Task: estimate the r²SCAN+rVV10 result for In2Ag2TeS3 in C2.
Answer: rms displacement along one axis at 298 K (Ag) 0.196 Å, rms displacement along one axis at 298 K (In) 0.131 Å, rms displacement along one axis at 298 K (Te) 0.139 Å and rms displacement along one axis at 298 K (S) 0.136 Å

Q: What does r2SCAN meta-GGA give for SnNa8P4 in Fd-3m?
A: The rms displacement along one axis at 298 K (Na) is 0.158 Å, the rms displacement along one axis at 298 K (Sn) is 0.105 Å and the rms displacement along one axis at 298 K (P) is 0.115 Å.

Task: estimate the r²SCAN+rVV10 result for ordered SrTe0.25Se0.75 in P2/c.
Answer: rms displacement along one axis at 298 K (Sr) 0.101 Å, rms displacement along one axis at 298 K (Te) 0.097 Å and rms displacement along one axis at 298 K (Se) 0.099 Å

Task: estimate the r²SCAN+rVV10 result for CuRbCl3 in C2/c.
Answer: rms displacement along one axis at 298 K (Rb) 0.180 Å, rms displacement along one axis at 298 K (Cu) 0.141 Å and rms displacement along one axis at 298 K (Cl) 0.150 Å

Q: What does r2SCAN meta-GGA give for BiScB2O6 in R-3?
A: The rms displacement along one axis at 298 K (Bi) is 0.079 Å, the rms displacement along one axis at 298 K (Sc) is 0.072 Å, the rms displacement along one axis at 298 K (B) is 0.077 Å and the rms displacement along one axis at 298 K (O) is 0.094 Å.

Task: estimate the r2SCAN meta-GGA result for RhLi3H4 in Cmcm.
Answer: rms displacement along one axis at 298 K (Li) 0.143 Å, rms displacement along one axis at 298 K (Rh) 0.093 Å and rms displacement along one axis at 298 K (H) 0.175 Å

Q: What does r2SCAN meta-GGA give for CuCd2P2O8 in P-1?
A: The rms displacement along one axis at 298 K (Cu) is 0.088 Å, the rms displacement along one axis at 298 K (Cd) is 0.095 Å, the rms displacement along one axis at 298 K (P) is 0.079 Å and the rms displacement along one axis at 298 K (O) is 0.102 Å.

Task: estimate the r2SCAN meta-GGA result for Zn3ScGaO6 in R3m.
Answer: rms displacement along one axis at 298 K (Zn) 0.082 Å, rms displacement along one axis at 298 K (Sc) 0.070 Å, rms displacement along one axis at 298 K (Ga) 0.068 Å and rms displacement along one axis at 298 K (O) 0.077 Å

Task: estimate the r2SCAN meta-GGA result for NaCdPO4 in Pnma.
Answer: rms displacement along one axis at 298 K (Na) 0.117 Å, rms displacement along one axis at 298 K (Cd) 0.085 Å, rms displacement along one axis at 298 K (P) 0.075 Å and rms displacement along one axis at 298 K (O) 0.098 Å

Task: estimate the r2SCAN meta-GGA result for USrO4 in R-3m.
Answer: rms displacement along one axis at 298 K (Sr) 0.073 Å, rms displacement along one axis at 298 K (U) 0.059 Å and rms displacement along one axis at 298 K (O) 0.081 Å

Q: What does r2SCAN meta-GGA give for HfK2F6 in C2/c?
A: The rms displacement along one axis at 298 K (K) is 0.126 Å, the rms displacement along one axis at 298 K (Hf) is 0.083 Å and the rms displacement along one axis at 298 K (F) is 0.126 Å.

Task: estimate the r2SCAN meta-GGA result for K2Mg(SeO3)2 in R-3m.
Answer: rms displacement along one axis at 298 K (K) 0.139 Å, rms displacement along one axis at 298 K (Mg) 0.091 Å, rms displacement along one axis at 298 K (Se) 0.085 Å and rms displacement along one axis at 298 K (O) 0.114 Å